DFT results

HSE06 predicts that the (110) surface plane of BiFeBa₂O₆ (Fm3̄m, No. 225) (8.7 Å film) (remark: not the ground state; doubtful: it includes the strain energy of another functional's geometry) has a surface energy of 0.50 J/m^2.

r²SCAN+D3(BJ) gives the (001) surface of CsO4Br (I41/amd) (18.5 Å film) a surface energy of 0.17 J/m^2.